First-principles data

Crystal  System  Functional  Remark  Result
amorphous Ga-Zn oxide (Ga:Zn = 1:1)  Zn atom (bonded to 3 O; 3.97 Å from the defect) at an O vacancy (charge 0; the missing O was bonded to 1 Ga and 3 Zn; nearest metals Ga at 1.6 Å, Zn at 1.8 Å, Zn at 2.5 Å, Zn at 2.7 Å and Ga at 3.6 Å)  r2SCAN  such values missed their lab check; a learned potential made the glass  quadrupole coupling C_Q of ⁶⁷Zn 55.6 MHz; field-gradient asymmetry η 0.31
amorphous Nb2O5  reaction Nb-O + H2O → Nb-OH + H-O of one molecule with one Nb-O bond, lowest found in a search over such bonds  PBE0-D3(BJ) on r2SCAN+rVV10 geometries  the same calculation in r2SCAN+rVV10 missed its lab check on reaction energies; a learned potential made the glass; the search is unsure in glasses with a metal; the attacked bond doesn't fully break  reaction energy (from the free gas and the empty glass, negative if favourable) -1.32 eV
amorphous SiO2 with 4.1 OH per nm², carrying the product of O-H* + RuCpEt(CO)2 → O-Ru(C5H5)(CO)2* + C2H6  reaction Ru(C5H5)(CO)2* + H2 → RuH(CO)2* + CpH, 1.45 nm² cell, gas at 10 Pa  transition-state theory on HSE06-D3(BJ)//r2SCAN+rVV10  not checked against measurements; one patch of a glass that a learned potential made; other bonds change too; the precursor's own reaction is doubtful; the slab has a lower form; with estimated vibrations  log10 of the net rate per site in s⁻¹, ignoring competing reactions (150 °C) -18.5; log10 of the net rate per site in s⁻¹, ignoring competing reactions (250 °C) -14.3; log10 of the net rate per site in s⁻¹, ignoring competing reactions (350 °C) -11.4; log10 of the net rate per site in s⁻¹, ignoring competing reactions (450 °C) -9.3
a-InGaZnO4 (cooling rate 3 K/ps)  O atom (neighbours Ga at 1.83 Å (which has 4 O), Zn at 1.89 Å (4 O), Ga at 2.00 Å (4 O), In at 2.65 Å (6 O); 2.06 Å from the defect) at an O vacancy (charge +2; the missing O was bonded to 2 Ga and 1 Zn; nearest metals Ga at 1.9 Å, Zn at 1.9 Å, Ga at 2.0 Å, Zn at 3.2 Å and Zn at 3.3 Å)  r2SCAN  such values missed their lab check; a learned potential made the glass  quadrupole coupling C_Q of ¹⁷O 4.71 MHz; field-gradient asymmetry η 0.63
gaseous AlCl(NH2)2  name: diamidochloroaluminium  CCSD(T)//ωB97X-D3(BJ)  -  vertical ionization energy 9.89 eV
bare, unpassivated (0001) surface of the α polymorph of Al2O3  C atom (bonded to 3 H and C; C-C 1.52 Å; one of 3 alike) of intact adsorbed W(NtBu)2(NMe2)2, surface concentration Γ = 0.73 nm⁻²  PBEsol ΔSCF on r2SCAN+rVV10 geometries  not checked against measurements  core-level C 1s binding-energy shift (relative to C bonded to 3 H and C in gaseous W(NtBu)2(NMe2)2) 0.27 eV
the aqueous cleavage of the Ge-H bond of GeH(SiH3)(OH)-H (a cluster model of SiGe) by OH⁻  3 further explicit waters, etchant at 1 mol/L, associative path  B3LYP-D4/C-PCM  this method missed its lab check; rough, as its top isn't a saddle; ωB97M-V's barriers for Ge and SiGe are far above those from measured etch rates  Gibbs energy rise at 25 °C (between the two points that set ωB97M-V's barrier) 116.9 kJ/mol
reaction AsHF2(g) → AsF2(g) + H(g)  -  CCSD(T)//ωB97X-D3(BJ)  not checked against measurements  bond dissociation energy at 0 K 2.88 eV